Computed values

one-shot HSE06 on r²SCAN+rVV10 orbitals and geometries predicts that a slab model of the cubic HfO2 (111) surface (Fm-3m, free-standing, 5 cation layers) (in-plane lattice relaxed, with areas as cut, bare, held to its symmetry) (remark: not checked against measurements; keeps its phase only while its symmetry is held; the k-mesh can miss a band edge) has an E_vac − E_CBM(bulk) averaged over both faces of 2.52 eV.

one-shot HSE06 on r²SCAN+rVV10 orbitals and geometries predicts that a free-standing (110) film of 6 cation layers cut from tetragonal (P42/nmc) ZrO2 (indexed on a 3.6 × 3.6 × 5.2 Å cell, at -1.5% biaxial strain, bare) (remark: not checked against measurements; it may have no barrier to the lower form; only metastable; the k-mesh can miss a band edge) has an E_vac − E_CBM(bulk) averaged over both faces of 3.19 eV.

r²SCAN+rVV10 gives a t-Hf0.5Zr0.5O2 (001) slab in vacuum (P42/nmc, 6 cation layers) (indexed with a = 3.6 Å, b = 3.6 Å, c = 5.2 Å, alternating Hf/Zr planes, -3% in-plane biaxial strain, unpassivated) (remark: not checked against measurements; the k-mesh can miss a band edge) an E_vac − E_CBM(bulk) averaged over both faces of 3.23 eV.